Calculated properties

Ag4MgSc3 [R-3m], (10-10) surface by r²SCAN -> surface energy 1.31 J m-2
Be15GaSn16P32 [P-4], (101) surface by r²SCAN -> surface energy 0.93 J m-2
SnAuTi6 [Pm-3], (111) surface by r²SCAN -> surface energy 2.00 J m-2
In4PdLa [Cmcm], (010) surface by RPBE -> surface energy 0.60 J m-2